Computed values

Calculations on Hf<sub>2</sub>NiB<sub>2</sub> in #65 with r2SCAN yield a PDOS(E<sub>F</sub>) of hafnium 5d orbitals per eV per atom of Hf of 0.53, a PDOS(E<sub>F</sub>) of nickel 3d orbitals per eV per atom of Ni of 0.63 and a PDOS(E<sub>F</sub>) of boron 2p orbitals per eV per atom of B of 0.10.
Calculations on Sr<sub>4</sub>Au<sub>3</sub>Bi in #139 with r2SCAN yield a PDOS(E<sub>F</sub>) of strontium 4d orbitals per eV per atom of Sr of 0.63, a PDOS(E<sub>F</sub>) of gold 5d orbitals per eV per atom of Au of 0.036, a PDOS(E<sub>F</sub>) of bismuth 6s orbitals per eV per atom of Bi of 0.025 and a PDOS(E<sub>F</sub>) of bismuth 6p orbitals per eV per atom of Bi of 0.28.